DFT results

Within PBEsol, a Se<sub>S</sub><sup>0</sup> center (site 2 of 3) in a sheet of SnSSe (27-atom cell, chemical potentials of the pure elements) is found to have a defect formation energy of 0.15 eV.
Within PBEsol, a F<sub>i</sub><sup>0</sup> center in ordered Ga<sub>0.25</sub>Al<sub>0.75</sub>As (space group Amm2) (32-atom cell, chemical potentials of the pure elements) is found to have a defect formation energy of -2.34 eV.
A Ba<sub>i</sub><sup>0</sup> center in BaPbTi<sub>2</sub>O<sub>6</sub> (space group I4mm) (30-atom cell, chemical potentials of the pure elements) was studied in PBEsol (remark: doubtful), where its defect formation energy equals 6.13 eV.
Within SevenNet-l3i5 (machine-learned potential), a H<sub>i</sub><sup>0</sup> center in Ta<sub>3</sub>Sb (space group Pm-3n) (Sb-rich environment, 32 atoms per supercell) is found to have a defect formation energy of -0.35 eV.